Simulation summary

At the rev-vdW-DF2 level, Co(iPr-dad)2 adsorbed on Co/Si-terminated CoSi(100) precovered with 14.1 Si per nm² (1.56 nm² cell, iPr-dad: 1,4-diisopropyl-1,4-diazabutadiene) (remark: the surface itself rearranges) shows a shortest bond from adsorbate C to surface Si of 2.03 Å, a longest C-C bond length within the adsorbate of 1.53 Å, a longest Co-N bond length within the adsorbate of 1.89 Å and a longest C-N bond length within the adsorbate of 1.48 Å.
According to rev-vdW-DF2, CH2N adsorbed on Si-terminated Mo3Si(110) precovered with 17.7 Si per nm² (1.35 nm² cell) (remark: the surface itself rearranges; the layer rearranges into a higher form than its reference, and a lower one may exist; the search may have missed a lower arrangement of the layer) has a shortest bond from adsorbate C to surface Si of 1.94 Å, a shortest bond from adsorbate N to surface Si of 1.75 Å, a C-H bond length within the adsorbate of 1.10 Å and a C-N bond length within the adsorbate of 1.47 Å.
According to rev-vdW-DF2, CH3CH(CH2)NCHCH on (010)-oriented NiSi with a mixed Ni/Si terminating layer (crystal axes chosen so that b < a < c) has a shortest bond from adsorbate C to surface Si of 1.85 Å, a shortest bond from adsorbate C to surface Ni of 2.26 Å, a shortest bond from adsorbate N to surface Si of 1.80 Å, a longest C-C bond length within the adsorbate of 1.53 Å and a longest C-N bond length within the adsorbate of 1.49 Å.